First-principles data

CuVTi [P4/nmm]; r²SCAN (remark: With all its spins parallel, the crystal lies 17 meV per spin above this order in r2SCAN, which is far less than in the model. So its spins don't follow the model, and none of these values can be relied on); paramagnetic Curie temperature θ_p: -509 K